Simulation summary

bilayer of WSSe (Se-W-S from the bottom) on MoSe2 midway between AbA BaB and AbA CbC stacking, stacking written from the bottom layer up, anion sites capitalized, lattice mismatch fully accommodated by strain | optB86b-vdW (remark: not checked against measurements) | ΔV (top vacuum − bottom vacuum): -682.4 mV
5-layer stack of MoS2 in AbA BaB CbC BcB CbC stacking, stacking sequence read from the bottom up, capital letters denote anions | HSE06-D3(BJ) on r2SCAN+rVV10 geometries (remark: not checked against measurements) | ΔV (top vacuum − bottom vacuum): 52.2 mV | out-of-plane 2D polarisation (positive upwards): 0.462 pC/m
a bilayer of α-In2Se3-type Ga2S3 (fourfold side down) in AbBcA CbBaC stacking, sites lettered from the bottom, anions in capitals | rev-vdW-DF2 (remark: not checked against measurements) | ΔV (top vacuum − bottom vacuum): -2777.6 mV | interlayer shear frequency ωS in the rigid-layer model: 15.6 cm^-1 | interlayer breathing mode of rigid layers: 28.5 cm^-1
an antiparallel bilayer of ZrSe2 in AbC AcB stacking, at +4% biaxial strain, sites lettered from the bottom, anions in capitals | optB86b-vdW (remark: not checked against measurements) | ΔV (top vacuum − bottom vacuum): 47.3 mV | interlayer shear frequency ωS in the rigid-layer model: 13.6 cm^-1 | interlayer breathing mode of rigid layers: 31.3 cm^-1 | average electrostatic potential at the top-layer atoms relative to the bottom-layer atoms: 39.3 mV
parallel bilayer of SnS2 on HfS2 midway between AbC AbC and AbC BcA stacking, stacking written from the bottom layer up, anion sites capitalized, lattice mismatch fully accommodated by strain | optB86b-vdW (remark: not checked against measurements) | ΔV (top vacuum − bottom vacuum): -25.1 mV
bilayer of WSSe (S-W-Se from the bottom) on WSe2 in AbA AbA stacking, stacking written from the bottom layer up, anion sites capitalized, lattice mismatch fully accommodated by strain | HSE06-D3(BJ) on r2SCAN+rVV10 geometries (remark: not checked against measurements) | ΔV (top vacuum − bottom vacuum): 717.1 mV
an antiparallel bilayer of MgCl2 on H-MoTe2 in AbA BaC stacking, sites lettered from the bottom, anions in capitals, strained to a common lattice | rev-vdW-DF2 (remark: not checked against measurements) | ΔV (top vacuum − bottom vacuum): 167.2 mV | interlayer shear frequency ωS in the rigid-layer model: 16.5 cm^-1 | interlayer breathing mode of rigid layers: 34.4 cm^-1
stack of α-In2Se3 (fourfold side down), α-In2Se3 (fourfold side down) and α-In2Se3 (fourfold side up) (bottom to top) in AbBcA BcCaB CbAaC stacking, stacking sequence read from the bottom up, capital letters denote anions | DFT (LDA) (remark: not checked against measurements; rough, as the gap is nearly or fully closed) | ΔV (top vacuum − bottom vacuum): -717.6 mV | out-of-plane 2D polarisation (positive upwards): -6.354 pC/m
4-layer stack of InSe in AbbA CaaC AbbA BaaB stacking, stacking sequence read from the bottom up, capital letters denote anions | HSE06-D3(BJ) on r2SCAN+rVV10 geometries (remark: not checked against measurements) | ΔV (top vacuum − bottom vacuum): -0.2 mV | out-of-plane 2D polarisation (positive upwards): -0.002 pC/m
5-layer stack of BN in Ab Ca Ab Bc Ca stacking, stacking sequence read from the bottom up, capital letters denote anions | HSE06-D3(BJ) on r2SCAN+rVV10 geometries (remark: not checked against measurements) | ΔV (top vacuum − bottom vacuum): 236.0 mV | out-of-plane 2D polarisation (positive upwards): 2.090 pC/m
antiparallel bilayer of HfSe2 on GaSe midway between AbbA BaC and AbbA CbA stacking, stacking written from the bottom layer up, anion sites capitalized, lattice mismatch fully accommodated by strain | optB86b-vdW (remark: not checked against measurements) | ΔV (top vacuum − bottom vacuum): -46.3 mV
parallel bilayer of PtSe2 on SnS2 in AbC CaB stacking, stacking written from the bottom layer up, anion sites capitalized, lattice mismatch fully accommodated by strain | HSE06-D3(BJ) on r2SCAN+rVV10 geometries (remark: not checked against measurements) | ΔV (top vacuum − bottom vacuum): -46.2 mV
an antiparallel bilayer of PtSe2 on GaSe in AbbA CbA stacking, sites lettered from the bottom, anions in capitals, strained to a common lattice | rev-vdW-DF2 (remark: not checked against measurements) | ΔV (top vacuum − bottom vacuum): -221.7 mV | interlayer shear frequency ωS in the rigid-layer model: 16.6 cm^-1 | interlayer breathing mode of rigid layers: 23.1 cm^-1
parallel bilayer of PtS2 on H-MoTe2 in AbA AbC stacking, stacking written from the bottom layer up, anion sites capitalized, lattice mismatch fully accommodated by strain | HSE06-D3(BJ) on r2SCAN+rVV10 geometries (remark: not checked against measurements) | ΔV (top vacuum − bottom vacuum): -54.5 mV
a bilayer of GaSe-type In2SSe (Se-In-In-S from the bottom) on InSe in AbbA AbbA stacking, sites lettered from the bottom, anions in capitals, strained to a common lattice | rev-vdW-DF2 (remark: not checked against measurements) | ΔV (top vacuum − bottom vacuum): -232.5 mV
parallel bilayer of boron phosphide on MoS2 in AbA Ab stacking, stacking written from the bottom layer up, anion sites capitalized, lattice mismatch fully accommodated by strain | HSE06-D3(BJ) on r2SCAN+rVV10 geometries (remark: not checked against measurements) | ΔV (top vacuum − bottom vacuum): 87.6 mV
vdW heterobilayer (top layer HfS2, bottom layer GaS, parallel orientation, AbbA CaB stacking), stacking written from the bottom layer up, anion sites capitalized, lattice mismatch fully accommodated by strain | HSE06-D3(BJ) on r2SCAN+rVV10 geometries (remark: not checked against measurements) | ΔV (top vacuum − bottom vacuum): 34.2 mV
an antiparallel bilayer of SnS2 in AbC AcB stacking, at -4% biaxial strain, sites lettered from the bottom, anions in capitals | rev-vdW-DF2 (remark: not checked against measurements) | ΔV (top vacuum − bottom vacuum): 5.3 mV | interlayer shear frequency ωS in the rigid-layer model: 18.3 cm^-1 | interlayer breathing mode of rigid layers: 32.3 cm^-1 | average electrostatic potential at the top-layer atoms relative to the bottom-layer atoms: 7.0 mV
monolayer PtSe2 on monolayer HfS2 (parallel, AbC AbC stacking), stacking written from the bottom layer up, anion sites capitalized, lattice mismatch fully accommodated by strain | optB86b-vdW (remark: not checked against measurements) | ΔV (top vacuum − bottom vacuum): -32.5 mV | interlayer shear frequency ωS in the rigid-layer model: 16.5 cm^-1 | interlayer breathing mode of rigid layers: 27.9 cm^-1
parallel bilayer of HfSe2 on ZrSe2 in AbC CaB stacking, stacking written from the bottom layer up, anion sites capitalized, lattice mismatch fully accommodated by strain | rev-vdW-DF2 (remark: not checked against measurements) | ΔV (top vacuum − bottom vacuum): 50.5 mV
vdW heterojunction of 1L ZrS2 on 1L GaSe with antiparallel AbbA-CbA stacking order, stacking written from the bottom layer up, anion sites capitalized, lattice mismatch fully accommodated by strain | rev-vdW-DF2 (remark: not checked against measurements) | ΔV (top vacuum − bottom vacuum): -73.2 mV | interlayer shear frequency ωS in the rigid-layer model: 17.6 cm^-1 | interlayer breathing mode of rigid layers: 33.1 cm^-1
a parallel bilayer of WS2 in AbA BcB stacking, at +2% biaxial strain, sites lettered from the bottom, anions in capitals | HSE06-D3(BJ) on r2SCAN+rVV10 geometries (remark: not checked against measurements) | ΔV (top vacuum − bottom vacuum): -53.3 mV
a bilayer of WSSe (Se-W-S from the bottom) on MoSSe (S-Mo-Se from the bottom) in AbA CaC stacking, sites lettered from the bottom, anions in capitals, strained to a common lattice | rev-vdW-DF2 (remark: not checked against measurements) | ΔV (top vacuum − bottom vacuum): 97.9 mV | interlayer shear frequency ωS in the rigid-layer model: 17.1 cm^-1 | interlayer breathing mode of rigid layers: 29.4 cm^-1
a bilayer of H-WSTe (Te-W-S from the bottom) on WSe2 in AbA BaB stacking, sites lettered from the bottom, anions in capitals, strained to a common lattice | HSE06-D3(BJ) on r2SCAN+rVV10 geometries (remark: not checked against measurements) | ΔV (top vacuum − bottom vacuum): -1447.0 mV